gaseous Sc(MeCp)3, name: tris(methylcyclopentadienyl)scandium by G0W0@ωB97X-D3(BJ)//ωB97X-D3(BJ) (remark: not checked against measurements) => binding energy of the occupied level numbered 7 from the HOMO, degenerate sets counted once 12.5 eV, binding energy of the occupied level numbered 8 from the HOMO, degenerate sets counted once 13.0 eV, binding energy of the occupied level numbered 9 from the HOMO, degenerate sets counted once 13.3 eV, binding energy of the occupied level numbered 10 from the HOMO, degenerate sets counted once 13.3 eV, binding energy of the occupied level numbered 11 from the HOMO, degenerate sets counted once 14.4 eV, binding energy of the occupied level numbered 12 from the HOMO, degenerate sets counted once 14.7 eV
gaseous Pt(CO)2(NCMe), name: (acetonitrile)dicarbonylplatinum by binary-encounter-Bethe (BEB) theory on Hartree-Fock orbitals with an ωB97M-V threshold (remark: not checked against measurements) => rate coefficient for ionization by electron impact (Maxwell–Boltzmann distribution, k_BT_e = 2 eV) 3.7e-16 m³/s, rate coefficient for ionization by electron impact (Maxwell–Boltzmann distribution, k_BT_e = 3 eV) 2.9e-15 m³/s, rate coefficient for ionization by electron impact (Maxwell–Boltzmann distribution, k_BT_e = 5 eV) 1.9e-14 m³/s, rate coefficient for ionization by electron impact (Maxwell–Boltzmann distribution, k_BT_e = 10 eV) 1e-13 m³/s
tetragonal GeO2, interstitial molybdenum (Mo_{i}) diffusion, path: the lowest for long-range travel along one line, charge +2 by HSE06 (remark: not checked against measurements) => migration energy 1.89 eV
aqueous Si(SiH3)3-H + OH⁻ reaction (Si-H cleavage, Si cluster model), 4 further explicit waters, etchant at 1 mol/L, associative path by B3LYP-D4/C-PCM (remark: this method missed its lab check) => rise in G at 25 °C evaluated between the same two points as the ωB97M-V barrier 86.9 kJ/mol
reaction Ir(C2H4)2(Cp)* + O* → Ir(C2H4)2* + cyclo[CH(O)CHCHCHCH]* on Ir(111) precovered with 5.0 O per nm², 1.61 nm² cell by harmonic transition-state theory on rev-vdW-DF2 (remark: this method missed its lab check on clean surfaces' barriers; the path may rise further; only an estimate, as no saddle converged; may be too fast, as any rise to the separated fragments isn't counted) => log10 of the forward rate constant in site⁻¹ s⁻¹ at 200 °C and unit coverages -1.8, log10 of the forward rate constant in site⁻¹ s⁻¹ at 300 °C and unit coverages 0.9, log10 of the forward rate constant in site⁻¹ s⁻¹ at 400 °C and unit coverages 2.8
NiSi2 (space group Fm-3m), randomly placed Cu atoms on Si sites, 12.1 per 100 lattice sites, or 18% of the Si sites by PBEsol => typical Cu–Cu nearest-neighbor distance 2.75 angstrom, typical dNN(Cu→Ni) 2.39 angstrom, typical dNN(Cu→Si) 2.55 angstrom, typical Ni–Ni nearest-neighbor distance 3.64 angstrom, typical dNN(Ni→Si) 2.26 angstrom, typical Si–Si nearest-neighbor distance 2.66 angstrom
V_O + H near the interface of amorphous SiO2 on beta-Ga2O3(-201), 1.0 Å into the β-Ga2O3 from interface 1 by HSE06 (remark: one site in one model; a nearby site is lower; a lower state of another sort isn't counted; the passivant doesn't stay bonded at the defect; includes a wider rearrangement of the stack; its depth differs with its charge; not checked against measurements) => binding energy (positive if bound) relative to a free H atom (Fermi level at the VBM of β-Ga2O3) 6.55 eV, binding energy (positive if bound) relative to a free H atom (Fermi level at mid-gap of β-Ga2O3) 4.46 eV
amorphous InGaZnO4 with a surface OH density of 6.9 nm⁻², band of the Zr-O stretch of OH bonded to In and Zr (one mode per cell) at the reacting site before the step O-ZrCl3* + H2O → O-ZrCl2(OH)* + HCl (earlier: ZrCl4 binds at O-H and loses Cl as HCl), 1.2 nm² cell by rev-vdW-DF2 (remark: one small patch, and a learned potential made the glass; other bonds also changed, which the equation doesn't show) => average length of the stretching bonds 2.018 angstrom
polar orthorhombic (Pca21) Hf0.5Zr0.5O2 with Mg on 3.12% of the cation sites and compensating vacancies on 1.56% of the O sites, clamped to the polar phase's (001) plane at +3% biaxial strain, in its own lowest orientation, one quasi-random Zr16Hf15MgO63 cell by HSE06 on r2SCAN+rVV10 geometries (remark: not checked against measurements) => theoretical Eg (counting any defect levels) 5.3 eV
first transition state in the aqueous cleavage of the Si-As bond of SiH2(OH)-AsH2 (a cluster model of arsenic-doped silicon) by water (helped by NH3), 3 further explicit waters, etchant at 1 mol/L, associative path; at this point: Si-O forms and H transfer by B3LYP-D4/C-PCM => distance between the central Si and the leaving As 2.395 angstrom, unsigned wavenumber of the imaginary mode 835 cm⁻¹, silicon–oxygen separation along the forming bond 1.979 angstrom, angle θ between the incipient bond and the bond to the leaving group (LG) 89 deg
cubic AlN (space group No. 216), in tension along [100], other stresses relaxed by r²SCAN => energy relative to the unstrained structure at 1% tensile strain 0.6 meV per atom, energy relative to the unstrained structure at 2.5% tensile strain 4.2 meV per atom, energy relative to the unstrained structure at 5% tensile strain 17.4 meV per atom, energy relative to the unstrained structure at 7.5% tensile strain 40.8 meV per atom, energy relative to the unstrained structure at 10% tensile strain 74.8 meV per atom, energy relative to the unstrained structure at 12.5% tensile strain 120.1 meV per atom
the reaction MoCl4* → MoCl3* + Cl* on Si-terminated Mo3Si(110) precovered with 5.9 I per nm², 1.35 nm² cell by harmonic transition-state theory on rev-vdW-DF2 (remark: this method missed its lab check on clean surfaces' barriers; may be too fast, as any rise to the separated fragments isn't counted) => 200 °C forward rate constant, log10(k/s⁻¹) 2.0, 300 °C forward rate constant, log10(k/s⁻¹) 3.6, 400 °C forward rate constant, log10(k/s⁻¹) 4.7, log10 of the reactive sticking coefficient at 300 °C, neglecting site blocking by the layer -10.4